Simulation summary

Task: estimate the r²SCAN+rVV10 result for the band of the Si-H stretch of SiH3 bonded to Ge (2 modes per cell) at the reacting site after the step SiH4(g) → SiH3* + H* (at two bonded surface atoms (bare Ge and bare Ge)) on otherwise H-covered Si(110) (1.3 nm² cell) (remark: not checked against measurements; this method's intensities are noisy on Si and Ge, and weak ones by twofold or more; the product may have lower forms).
Answer: integrated IR absorption intensity per cell, polarised along the surface normal 34 km/mol

Q: What does rev-vdW-DF2 give for the band of the Si-O stretch of OH bonded to Si (mixed with the bend of OH bonded to Si; motion of the slab's own bonds; the higher in wavenumber of 2 such; one mode per cell) at the reacting site after the step O-H* + O-HfCl3* → (O)2HfCl2* + HCl (earlier: HfCl4 binds at O-H and loses Cl as HCl) on amorphous SiO₂ with 4.1 OH/nm² (1.5 nm² surface cell) (remark: not checked against measurements; one small patch, and a learned potential made the glass; the product may have lower forms)?
A: The integrated IR absorption intensity per cell, polarised along the surface normal is 46 km/mol.